Computed values

compound  space group  functional  result
CrTe₅  Cmcm  DFT-HSE06  theoretical bandgap energy 0.00 eV
C₂H₄O₂SSe  Pc  DD-PBE0  theoretical min. direct gap 6.241 eV